Relaxed structures from a DFT study of these cases:
- the reaction Co* + Cl* + HBr(g) → CoBr* + HCl(g) at the added Co atom (originally bonded to 4 Cl) on CoCl2(10-14) with one added CoCl2 unit
- the reaction CoBr* + Cl* → CoClBr(g) at the added Co atom (originally bonded to 4 Cl) on CoCl2(10-14) with one added CoCl2 unit
- the reaction Co* + 2 Cl* → CoCl2(g) at the added Co atom (originally bonded to 4 Cl) on CoCl2(10-14) with one added CoCl2 unit
- the reaction Co* + 2 Cl* + HBr(g) → CoClBr(g) + HCl(g) at the added Co atom (originally bonded to 4 Cl) on CoCl2(10-14) with one added CoCl2 unit
- the etch reaction CoCl2(s) + HBr(g) → CoClBr(g) + HCl(g) of bulk CoCl2 (R-3m)
- the added Co atom (originally bonded to 4 Cl) carrying 1 Br (the surface has 1 Cl fewer) on CoCl2(10-14) with one added CoCl2 unit

They can include metastable forms and reference structures, such as a clean host or a free molecule. Learned potentials proposed many of the starting structures, and made any amorphous part.

A slab (BrCl49Co25, net moment 75 μB), relaxed in r2SCAN+rVV10 with the first 18 atoms held:
75
Lattice="12.6963 0 0 4.9352 11.6979 0 0 0 30" pbc="T T F"
Cl 12.586 0.162 6.004
Cl 2.826 2.115 6
Cl 5.766 4.064 6.002
Cl 8.706 6.013 6.003
Cl 11.646 7.96 6.004
Cl 14.584 9.909 6.005
Cl 7.898 0.851 6.411
Cl 10.836 2.801 6.411
Cl 13.774 4.753 6.413
Cl 4.016 6.702 6.414
Cl 6.955 8.65 6.414
Cl 9.894 10.598 6.411
Co 10.335 0.365 6.519
Co 13.272 2.317 6.518
Co 3.514 4.268 6.518
Co 6.454 6.216 6.52
Co 9.395 8.165 6.52
Co 12.332 10.114 6.519
Co 7.79 1.013 8.82
Co 10.729 2.961 8.82
Co 13.668 4.914 8.824
Co 3.912 6.858 8.837
Co 6.847 8.811 8.824
Co 9.789 10.761 8.819
Cl 10.194 0.573 8.857
Cl 5.406 1.415 8.871
Cl 13.134 2.528 8.853
Cl 8.346 3.366 8.871
Cl 3.375 4.479 8.855
Cl 11.288 5.315 8.877
Cl 6.313 6.427 8.857
Cl 14.231 7.266 8.902
Cl 9.254 8.377 8.854
Cl 4.46 9.208 8.9
Cl 12.196 10.325 8.857
Cl 7.403 11.16 8.876
Cl 7.726 1.11 11.255
Co 5.344 1.511 11.318
Cl 2.939 1.939 11.307
Cl 10.667 3.053 11.259
Co 8.281 3.463 11.316
Cl 5.88 3.891 11.32
Cl 13.604 4.988 11.271
Co 11.22 5.397 11.323
Cl 8.822 5.844 11.308
Cl 3.86 6.94 11.295
Co 14.165 7.334 11.348
Cl 11.759 7.778 11.321
Cl 6.8 8.9 11.27
Co 4.42 9.298 11.344
Cl 9.729 10.852 11.259
Co 7.354 11.254 11.322
Cl 4.951 11.687 11.321
Cl 14.73 9.686 11.455
Co 12.613 0.182 13.663
Cl 5.255 1.636 13.722
Co 2.833 2.133 13.654
Cl 8.203 3.591 13.721
Co 5.774 4.056 13.678
Cl 11.116 5.524 13.739
Co 8.69 6.019 13.656
Co 11.618 7.95 13.662
Cl 7.28 11.4 13.739
Cl 13.999 7.405 13.78
Cl 4.424 9.476 13.778
Cl 10.237 0.477 13.916
Co 14.73 9.691 13.907
Cl 12.268 10.251 13.916
Cl 13.266 2.312 14.198
Cl 3.515 4.275 14.177
Cl 6.45 6.221 14.18
Cl 9.401 8.176 14.194
Co 13.498 11.557 15.522
Cl 14.665 9.776 16.267
Br 7.511 1.446 16.754

A slab (BrCl49Co25, net moment 75 μB), relaxed in r2SCAN+rVV10 with the first 18 atoms held:
75
Lattice="12.6963 0 0 4.9352 11.6979 0 0 0 30" pbc="T T F"
Cl 12.586 0.162 6.004
Cl 2.826 2.115 6
Cl 5.766 4.064 6.002
Cl 8.706 6.013 6.003
Cl 11.646 7.96 6.004
Cl 14.584 9.909 6.005
Cl 7.898 0.851 6.411
Cl 10.836 2.801 6.411
Cl 13.774 4.753 6.413
Cl 4.016 6.702 6.414
Cl 6.955 8.65 6.414
Cl 9.894 10.598 6.411
Co 10.335 0.365 6.519
Co 13.272 2.317 6.518
Co 3.514 4.268 6.518
Co 6.454 6.216 6.52
Co 9.395 8.165 6.52
Co 12.332 10.114 6.519
Co 7.79 1.014 8.82
Co 10.728 2.96 8.821
Co 13.668 4.913 8.825
Co 3.914 6.857 8.837
Co 6.846 8.812 8.824
Co 9.79 10.76 8.821
Cl 10.194 0.573 8.857
Cl 5.405 1.415 8.871
Cl 13.133 2.528 8.853
Cl 8.346 3.366 8.872
Cl 3.375 4.478 8.855
Cl 11.287 5.314 8.876
Cl 6.314 6.428 8.857
Cl 14.23 7.267 8.897
Cl 9.253 8.377 8.854
Cl 4.46 9.208 8.899
Cl 12.196 10.326 8.857
Cl 7.403 11.16 8.876
Cl 7.724 1.111 11.256
Co 5.341 1.515 11.316
Cl 2.935 1.939 11.308
Cl 10.667 3.052 11.26
Co 8.281 3.461 11.319
Cl 5.88 3.892 11.32
Cl 13.605 4.992 11.269
Co 11.22 5.397 11.321
Cl 8.823 5.844 11.308
Cl 3.857 6.94 11.292
Co 14.159 7.343 11.337
Cl 11.754 7.778 11.32
Cl 6.8 8.899 11.27
Co 4.421 9.297 11.343
Cl 9.728 10.853 11.259
Co 7.352 11.255 11.321
Cl 4.95 11.686 11.322
Cl 14.732 9.688 11.457
Co 12.609 0.18 13.665
Cl 5.253 1.636 13.722
Co 2.831 2.131 13.656
Cl 8.202 3.592 13.724
Co 5.771 4.053 13.68
Cl 11.117 5.52 13.737
Co 8.685 6.015 13.655
Co 11.619 7.945 13.664
Cl 7.279 11.398 13.738
Cl 13.999 7.404 13.774
Cl 4.424 9.474 13.779
Cl 10.234 0.472 13.909
Co 14.733 9.686 13.92
Cl 12.275 10.247 13.91
Cl 13.263 2.308 14.201
Cl 3.512 4.274 14.178
Cl 6.446 6.221 14.176
Cl 9.403 8.17 14.2
Co 13.473 11.586 15.503
Br 14.692 9.751 16.434
Cl 7.518 1.416 16.577

A slab (BrCl49Co25, net moment 75 μB), relaxed in r2SCAN+rVV10 with the first 18 atoms held:
75
Lattice="12.6963 0 0 4.9352 11.6979 0 0 0 30" pbc="T T F"
Cl 12.586 0.162 6.004
Cl 2.826 2.115 6
Cl 5.766 4.064 6.002
Cl 8.706 6.013 6.003
Cl 11.646 7.96 6.004
Cl 14.584 9.909 6.005
Cl 7.898 0.851 6.411
Cl 10.836 2.801 6.411
Cl 13.774 4.753 6.413
Cl 4.016 6.702 6.414
Cl 6.955 8.65 6.414
Cl 9.894 10.598 6.411
Co 10.335 0.365 6.519
Co 13.272 2.317 6.518
Co 3.514 4.268 6.518
Co 6.454 6.216 6.52
Co 9.395 8.165 6.52
Co 12.332 10.114 6.519
Co 7.788 1.016 8.818
Co 10.727 2.961 8.819
Co 13.668 4.913 8.823
Co 3.913 6.856 8.837
Co 6.848 8.81 8.825
Co 9.789 10.761 8.82
Cl 10.194 0.576 8.856
Cl 5.403 1.415 8.872
Cl 13.131 2.527 8.853
Cl 8.346 3.369 8.871
Cl 3.374 4.478 8.855
Cl 11.287 5.313 8.876
Cl 6.316 6.428 8.856
Cl 14.229 7.268 8.899
Cl 9.254 8.377 8.853
Cl 4.461 9.208 8.897
Cl 12.195 10.325 8.856
Cl 7.402 11.159 8.874
Cl 7.727 1.113 11.253
Co 5.346 1.509 11.318
Cl 2.94 1.94 11.306
Cl 10.665 3.053 11.259
Co 8.278 3.466 11.314
Cl 5.879 3.893 11.319
Cl 13.605 4.99 11.268
Co 11.221 5.396 11.322
Cl 8.823 5.846 11.307
Cl 3.859 6.941 11.291
Co 14.161 7.339 11.339
Cl 11.753 7.777 11.322
Cl 6.798 8.901 11.269
Co 4.417 9.303 11.337
Cl 9.726 10.85 11.258
Co 7.352 11.256 11.32
Cl 4.951 11.689 11.321
Cl 14.73 9.688 11.453
Co 12.605 0.18 13.664
Cl 5.257 1.633 13.717
Co 2.828 2.128 13.653
Cl 8.204 3.592 13.718
Co 5.772 4.052 13.68
Cl 11.115 5.518 13.737
Co 8.686 6.016 13.656
Co 11.621 7.946 13.665
Cl 7.279 11.398 13.736
Cl 13.999 7.401 13.775
Cl 4.424 9.475 13.776
Cl 10.229 0.476 13.916
Co 14.731 9.686 13.905
Cl 12.269 10.251 13.917
Cl 13.261 2.308 14.198
Cl 3.513 4.27 14.178
Cl 6.446 6.221 14.172
Cl 9.404 8.169 14.199
Co 13.492 11.549 15.521
Cl 14.672 9.774 16.262
Br 7.499 1.443 16.743

A slab (BrCl49Co25, net moment 75 μB), relaxed in r2SCAN+rVV10 with the first 18 atoms held:
75
Lattice="12.6963 0 0 4.9352 11.6979 0 0 0 30" pbc="T T F"
Cl 12.586 0.162 6.004
Cl 2.826 2.115 6
Cl 5.766 4.064 6.002
Cl 8.706 6.013 6.003
Cl 11.646 7.96 6.004
Cl 14.584 9.909 6.005
Cl 7.898 0.851 6.411
Cl 10.836 2.801 6.411
Cl 13.774 4.753 6.413
Cl 4.016 6.702 6.414
Cl 6.955 8.65 6.414
Cl 9.894 10.598 6.411
Co 10.335 0.365 6.519
Co 13.272 2.317 6.518
Co 3.514 4.268 6.518
Co 6.454 6.216 6.52
Co 9.395 8.165 6.52
Co 12.332 10.114 6.519
Co 7.789 1.015 8.818
Co 10.727 2.961 8.818
Co 13.667 4.914 8.823
Co 3.913 6.858 8.84
Co 6.845 8.813 8.825
Co 9.792 10.758 8.82
Cl 10.194 0.573 8.857
Cl 5.405 1.413 8.867
Cl 13.133 2.527 8.853
Cl 8.345 3.367 8.866
Cl 3.374 4.479 8.855
Cl 11.288 5.316 8.873
Cl 6.312 6.429 8.857
Cl 14.232 7.268 8.899
Cl 9.253 8.376 8.853
Cl 4.458 9.21 8.906
Cl 12.2 10.325 8.856
Cl 7.405 11.159 8.878
Cl 7.725 1.115 11.252
Co 5.346 1.512 11.317
Cl 2.943 1.933 11.312
Cl 10.66 3.056 11.253
Co 8.273 3.469 11.312
Cl 5.876 3.892 11.312
Cl 13.605 4.987 11.265
Co 11.219 5.395 11.319
Cl 8.821 5.845 11.307
Cl 3.855 6.942 11.295
Co 14.16 7.338 11.343
Cl 11.755 7.772 11.324
Cl 6.799 8.896 11.27
Cl 9.737 10.85 11.256
Co 7.362 11.248 11.324
Cl 4.963 11.685 11.34
Co 4.418 9.303 11.353
Cl 14.729 9.687 11.476
Co 12.676 0.168 13.691
Cl 5.271 1.641 13.726
Co 2.873 2.132 13.66
Cl 8.184 3.605 13.732
Co 5.771 4.077 13.668
Cl 11.11 5.506 13.738
Co 8.674 6.018 13.653
Co 11.609 7.917 13.671
Cl 7.316 11.377 13.741
Cl 13.999 7.385 13.776
Cl 4.418 9.473 13.792
Co 14.718 9.672 13.937
Cl 12.235 10.208 13.926
Br 10.198 0.6 13.977
Cl 13.326 2.307 14.222
Cl 3.523 4.288 14.172
Cl 6.434 6.247 14.159
Cl 9.392 8.16 14.205
Co 13.384 11.46 15.607
Cl 14.622 9.704 16.294
Cl 7.402 1.243 16.716
